Computed values

crystal & space group & system & theory & result \\
\hline
IrLaSb & P-62m, hexagonal & (10-10) surface, film 6.5 angstroms in thickness & PBEsol & mean distance to the nearest neighbour 2.786 Å; distance between the film's outermost nuclei 5.178 Å; shortest distance between two atoms 2.623 Å \\
Ag2HgGeS4 & I-42m & O substituting for S, 1 in 16 & PBEsol & substitution energy -0.67 eV \\
PdIrBaO6 & P312, trigonal & - & HSE12s & net moment 0.33 μB per atom \\
ordered Ga0.5In0.5As0.5Sb0.5 & P2/m, monoclinic & - & PBEsol & volume 28.8 Å³ per atom \\